DFT results

Q: What does transition-state theory on ωB97M-V//r²SCAN+rVV10 give for the reaction C6H4N3* + H2O → benzotriazole + OH* at a full inhibitor layer of benzotriazole (bound by benzotriazole + OH* → C6H4N3* + H2O; 2.1 per nm²) on non-crystalline SiO2 with 4.1 surface OH groups per square nanometer (1.45 nm² supercell, gas pressure 10 Pa) (remark: r2SCAN+rVV10 missed its lab check on layers' densities and losses; a higher saddle may lie on the way; one patch of a glass that a learned potential made; the slab has a lower form)?
A: The log10 of the net rate per site in s⁻¹ at 150 °C, for this reaction in the absence of competing ones is -0.4, the log10 of the net rate per site in s⁻¹ at 250 °C, for this reaction in the absence of competing ones is -0.2, the log10 of the net rate per site in s⁻¹ at 350 °C, for this reaction in the absence of competing ones is -0.1 and the log10 of the net rate per site in s⁻¹ at 450 °C, for this reaction in the absence of competing ones is 0.0.